Calculated properties

Ag(001) on ZrO2(001) (baddeleyite structure); r²SCAN+rVV10 with HSE06 band edges; n-type SBH: 1.11 eV
Si1−xGex (x = 0.625)/Si1−xGex (x = 0.8125) interface (substrate: Ge(001)); HSE06 + SOC; conduction band discontinuity ΔE_c (positive if higher in the second layer): 0.208 eV; valence band discontinuity ΔE_v (positive if higher in the first layer): -0.103 eV; calculated E_g(first layer): 0.719 eV; calculated E_g(second layer): 0.824 eV